TaTiC2 in R-3m, at the lattice parameters of HfTaC2; PBEsol; density of states within about 0.2 eV of the Fermi level 0.331 states/eV per atom; mean Fermi velocity 6.227 10⁵ m/s
TiNbAlC in P-6m2, +1.6% biaxial strain in the (0001) plane, other dimensions held; r2SCAN; density of states within about 0.2 eV of the Fermi level 0.351 states/eV per atom; energy relative to the unstrained cell 9.085 meV/atom; mean in-plane stress, positive in tension 6.279 GPa
Ni6CoMn in P4/mmm, +1% [001] uniaxial strain; PBEsol; density of states within about 0.2 eV of the Fermi level 1.174 states/eV per atom; spin polarisation near the Fermi level -61.25 %; largest spin moment on one atom 3.224 μB; energy relative to the unstrained cell 0.647 meV/atom; uniaxial stress, positive in tension 1.832 GPa
ZrOTe in I-4m2; RPBE (remark: doubtful); density of states within about 0.2 eV of the Fermi level 0.160 states/eV per atom
CuAgCo in Imm2, at a pressure of 6 GPa; LDA (remark: doubtful: the average over energy may be far from the value at the Fermi level itself, and can even change the other way); density of states within about 0.2 eV of the Fermi level 1.363 states/eV per atom
AlZrB4 in Pmmm; PBEsol; density of states within about 0.2 eV of the Fermi level 0.161 states/eV per atom
InS (indium monosulfide) in Fm-3m, at the lattice parameters of InSe; LDA; density of states within about 0.2 eV of the Fermi level 0.541 states/eV per atom
In4Li5 in P-3m1, +2.4% [11-20] uniaxial strain; r2SCAN; density of states within about 0.2 eV of the Fermi level 0.161 states/eV per atom; energy relative to the unstrained cell 1.789 meV/atom; uniaxial stress, positive in tension 1.577 GPa
MoZrHf2N4 in P4mm; r2SCAN; density of states within about 0.2 eV of the Fermi level 0.418 states/eV per atom
WMo2TaAs6 in Cm; revPBE; density of states within about 0.2 eV of the Fermi level 0.449 states/eV per atom
Fe2MnSi in Fm-3m; LDA; density of states within about 0.2 eV of the Fermi level 1.014 states/eV per atom; mean Fermi velocity 1.351 10⁵ m/s; spin polarisation near the Fermi level 95.14 %; largest spin moment on one atom 2.274 μB
WTi3Si2V2 in Pm; PBEsol; density of states within about 0.2 eV of the Fermi level 1.131 states/eV per atom
Co2PtPdSi2 in P-4m2, +1.5% uniaxial strain along [001]; PBEsol; density of states within about 0.2 eV of the Fermi level 0.511 states/eV per atom; energy relative to the unstrained cell 2.877 meV/atom; uniaxial stress, positive in tension 4.139 GPa
A15 trimolybdenum silicide in Pm-3n; LDA (remark: doubtful); density of states within about 0.2 eV of the Fermi level 0.489 states/eV per atom
Ti2CS2 in I4/mmm, at the lattice parameters of Hf2CS2; r2SCAN+rVV10; density of states within about 0.2 eV of the Fermi level 0.357 states/eV per atom
TaSi4C5 in R3m; GFN1-xTB (tight binding); density of states within about 0.2 eV of the Fermi level 0.283 states/eV per atom
Zn2PdTi in P4/mmm, under biaxial strain of +0.8% in the (100) plane; PBE; density of states within about 0.2 eV of the Fermi level 0.804 states/eV per atom; mean Fermi velocity 3.503 10⁵ m/s
FeGa2S4, sheet; PBE+rVV10L (remark: not the ground state); density of states within about 0.2 eV of the Fermi level 0.598 states/eV per atom; spin polarisation near the Fermi level -44.75 %; largest spin moment on one atom 3.229 μB
PtTaS4 in P2/m; optB88-vdW; density of states within about 0.2 eV of the Fermi level 0.563 states/eV per atom
Pt2MoTa in Pmm2, at the lattice parameters of WMoPt2; r2SCAN+SOC; density of states within about 0.2 eV of the Fermi level 0.422 states/eV per atom; mean Fermi velocity 5.554 10⁵ m/s
ordered Mg0.5Hg0.25Zn0.25O in P4mm; LDA (remark: doubtful); density of states within about 0.2 eV of the Fermi level 0.038 states/eV per atom
InPtLi2 in F-43m; PBEsol; density of states within about 0.2 eV of the Fermi level 0.352 states/eV per atom; mean Fermi velocity 8.792 10⁵ m/s; Drude plasma energy (mean over directions) 7.100 eV; resistivity times mean free path, ρλ (mean over directions) 9.322 10⁻¹⁶ Ω m²
Ti2CSi in R-3m, at a pressure of 2 GPa; PBE+rVV10L; density of states within about 0.2 eV of the Fermi level 0.455 states/eV per atom
RuSTe in Cm, under biaxial strain of +1% in the (001) plane; PBEsol; density of states within about 0.2 eV of the Fermi level 0.578 states/eV per atom; energy relative to the unstrained cell 2.402 meV/atom; mean in-plane stress, positive in tension 1.992 GPa
Sn2Cu3Ag3 in Pm; PBEsol; density of states within about 0.2 eV of the Fermi level 0.288 states/eV per atom
ordered PdGe0.5Si0.5 in P2_1; PBEsol; density of states within about 0.2 eV of the Fermi level 0.297 states/eV per atom
Cu in Fm-3m; PW91+SOC; density of states within about 0.2 eV of the Fermi level 0.302 states/eV per atom; mean Fermi velocity 10.98 10⁵ m/s
ordered Sn0.5Si1.5GeC in Pmm2, +1.5% [010] uniaxial strain; LDA; density of states within about 0.2 eV of the Fermi level 0.225 states/eV per atom
MoP (molybdenum phosphide) in P6_3/mmc; PBEsol; density of states within about 0.2 eV of the Fermi level 0.827 states/eV per atom; mean Fermi velocity 4.848 10⁵ m/s
cubic Laves phase LuAl2 in Fd-3m, +1.5% biaxial strain in the (001) plane; revPBE; density of states within about 0.2 eV of the Fermi level 0.577 states/eV per atom
ScTaInC in P63mc; PBE; density of states within about 0.2 eV of the Fermi level 0.278 states/eV per atom
In3AlNSb3 in Pmm2, +0.5% biaxial strain in the (001) plane; AM05; density of states within about 0.2 eV of the Fermi level 0.202 states/eV per atom